DFT results

corundum (alumina), O–Y complex (Oᵢ–Y_Al), charge +2, spin 1, about C1 symmetry, nucleus: O with 3 Al at 1.80 to 1.89 Å and 1 Y at 2.21 Å, 2.16 Å from the atom with the most spin by hybrid DFT (HSE06) -> isotropic part of the ¹⁷O hyperfine tensor -25.3 MHz, anisotropic ¹⁷O hyperfine coupling constant b (A∥ = a + 2b) -18.9 MHz, ¹⁷O NQCC 3.04 MHz, asymmetry of the EFG tensor 0.89, integrated spin magnetization in the atom's Voronoi volume 0.219 electrons, s-orbital spin population in the atom's PAW sphere 0.008 electrons